Simulation summary

At the r2SCAN+rVV10 level, C16H13ClN2O3 (No. 9) shows a H–O nearest-neighbor distance of 0.97 Å, a H–N nearest-neighbor distance of 1.05 Å, a C–H nearest-neighbor distance of 1.08 Å, a C–O nearest-neighbor distance of 1.25 Å, a C–N nearest-neighbor distance of 1.29 Å and a C–C nearest-neighbor distance of 1.36 Å. According to DFT (r2SCAN), Cu3Sb2 (No. 72) has a Cu–Cu nearest-neighbor distance of 2.54 Å and a Cu–Sb nearest-neighbor distance of 2.61 Å. According to DFT (r2SCAN), La3FeGa5 (P-62m) has a Fe–Ga nearest-neighbor distance of 2.77 Å, a Ga–Ga nearest-neighbor distance of 2.87 Å and a La–Fe nearest-neighbor distance of 2.97 Å. According to DFT (r2SCAN), Fe2Sb3Te (No. 6) has a Fe–Te nearest-neighbor distance of 2.55 Å and a Fe–Sb nearest-neighbor distance of 2.56 Å.